Computed values

Zn$_2$SiS$_4$ in I$\bar{4}$2m, No. 121 by DFT (r2SCAN) -> depth of the in-gap state of the self-trapped hole 0.78 eV, self-trapping energy for holes 0.087 eV
Co$_4$Pd$_5$ in I4/mmm, No. 139 by DFT (r2SCAN) -> shear modulus 71 GPa, Young's modulus (Y) 190 GPa
Ag$_{16}$AuSn$_7$Te$_8$S$_{16}$ in Cm, No. 8 by r2SCAN+rVV10 -> total magnetic moment per atom 0.00 μB/atom
Na$_2$ReO$_3$ in C2/m, No. 12, (10$\bar{1}$) surface plane by DFT (r2SCAN) -> E$_{vac}$ − E$_{VBM}$ 3.01 eV
Lu8Y7ScO24 in P-3m1 by r2SCAN0 -> calculated energy gap 5.79 eV
forsterite (Mg2SiO4) in Pnma, ion: H, by: interstitial, directions: 1 by PBEsol (on a learned potential's structures, which DFT didn't relax again where its forces were small, with any size correction from that potential's own relaxations) -> diffusion barrier of interstitial hydrogen along the most favourable path 0.146 eV
Zr$_{10}$In$_3$Sb$_3$ in P$\bar{6}$2m, No. 189 by r2SCAN+rVV10 -> elongation of the equilibrium crystal shape 1, flatness of the minimum-surface-energy crystal shape 1.04, surface area fraction of the dominant form on the equilibrium crystal shape 30 %, Wulff-shape surface energy Σγ_hkl A$_{hkl}$/ΣA_hkl 1.78 J/m², E$_f$ of a 5 nm nanoparticle -0.319 eV/atom, sphericity (Wulff construction) 0.97
HfTiTa$_2$B$_4$ in Pmm2, No. 25 by DFT (r2SCAN) -> mass density 11.44 g/cc, E$_{compound}$ − E$_{competing}$ phases 27 meV/atom, cohesive energy 7.32 eV/atom, DOS at the Fermi level 0.41 per eV per atom
Mg$_3$Hf$_5$C in P6$_3$/mcm, No. 193, (10$\bar{1}$0) surface plane by DFT (r2SCAN) -> E$_{vac}$ − E$_F$ 3.96 eV
AgPtTe$_4$ in P2/m, No. 10 by DFT (r2SCAN) -> bulk modulus 39 GPa
Nb$_2$B in I4/mcm, No. 140 by DFT (r2SCAN) -> elongation of the equilibrium crystal shape 1, flatness of the minimum-surface-energy crystal shape 1.06, surface area fraction of the dominant form on the equilibrium crystal shape 39 %, Wulff-shape surface energy Σγ_hkl A$_{hkl}$/ΣA_hkl 2.89 J/m², E$_f$ of a 5 nm nanoparticle -0.198 eV/atom, sphericity (Wulff construction) 0.97
BaPd$_2$Ga in Pnma, No. 62 by r2SCAN+rVV10 -> mass density 8.20 g/cc, E$_{compound}$ − E$_{competing}$ phases 74 meV/atom, cohesive energy 4.19 eV/atom, DOS at the Fermi level 0.46 per eV per atom
InAl$_3$Sb$_4$ in P$\bar{4}$3m, No. 215, (100) surface plane by r2SCAN+rVV10 -> surface energy σ 0.93 J/m²
Cu2InAlSeS3 in P1, (10-1) surface by DFT (r2SCAN) -> surface energy σ 0.51 J/m²
Y$_3$GeN$_2$ in P6$_3$/mmc, No. 194 by DFT (r2SCAN) -> average volume per atom 17.7 Å³ per atom
PtSc$_7$B$_{24}$O$_{48}$ in P1, No. 1 by DFT (r2SCAN) -> bulk modulus 45 GPa
Ca$_{12}$Al$_{14}$O$_{33}$ in I$\bar{4}$, No. 82, (310) surface plane by DFT (r2SCAN) (remark: perhaps lowered by a distortion) -> surface energy σ 1.17 J/m²
GeSi$_2$O$_6$ in C2/c, No. 15 by the study of doping limits (r2SCAN, against HSE06's band edges) -> p-type Fermi-level pinning energy above the valence-band maximum 1.08 eV
Ca$_2$LaTaO$_6$ in Pc, No. 7 by hybrid DFT (HSE06) -> calculated energy gap 5.79 eV
InGa(BO$_3$)$_2$ in R$\bar{3}$, No. 148 by DFT (r2SCAN) -> calculated energy gap 4.24 eV
zinc-blende MgSe in F-43m by hybrid DFT (HSE06) -> average volume per atom 26.4 Å³ per atom
K$_2$C$_2$ in I4$_1$/acd, No. 142, (102) surface plane by r2SCAN+rVV10 -> surface energy σ 0.34 J/m²
LaIn$_2$ in Imma, No. 74, (112) surface plane by DFT (r2SCAN) -> E$_{vac}$ − E$_F$ 3.62 eV
Li$_2$NiOF$_2$ in P4/nmm, No. 129 by r2SCAN+rVV10 -> formation energy -2.50 eV/atom
Zr4SiC3 in P63/mmc, interstitial H by DFT (r2SCAN) -> binding energy of a single interstitial H atom -0.17 eV, V(host + one H atom) − V(host) 1.4 Å³, total magnetic moment of the cell with one extra H atom relative to the pristine cell 0.00 Bohr magnetons
YSc$_2$Mg$_2$ in Cmcm, No. 63 by DFT (r2SCAN) -> shear modulus 21 GPa, Young's modulus (Y) 55 GPa
CuMgO2 in Cmme by DFT (r2SCAN) -> bulk modulus 161 GPa
TiNbO4 in Cmmm by DFT (r2SCAN) -> bulk modulus 228 GPa
BiAlTeO$_6$ in P312, No. 149 by hybrid DFT (HSE06) -> calculated smallest direct gap 4.01 eV
BiO$_2$ in C2/c, No. 15, (110) surface plane by DFT (r2SCAN) -> surface energy σ 0.65 J/m²
V2Cr2C3 in C2/m, (31-1) surface by DFT (r2SCAN) -> E$_{vac}$ − E$_F$ 4.38 eV
HfSnSe in P4/nmm, No. 129 by DFT (r2SCAN) -> formation energy -0.78 eV/atom